Simulation summary

Within PET-MAD-S 1.6 (machine-learned potential), Ba$_4$ScNbSe$_8$ (C2/m) is found to have a volume per atom of 31 Å^3/atom.
Within DFT (PBEsol), Co$_2$Ni$_5$ (Immm) (+1% strain applied along the [100] axis) is found to have a volume per atom of 10 Å^3/atom.
ScTaO$_4$ (P2$_1$/c) was studied in r2SCAN+rVV10 (remark: doubtful: it includes the strain energy of another functional's geometry), where its heat of formation equals -3.5 eV per atom.
Within DFT (r2SCAN), Fe$_4$CoPt$_2$Ni (R3m) is found to have a N(E) within ~0.2 eV of E$_F$ of 0.854 states/eV per atom, a spin polarisation of the electronic states near the Fermi level of -69.96 % and a maximum local spin moment of 3.144 μ_B.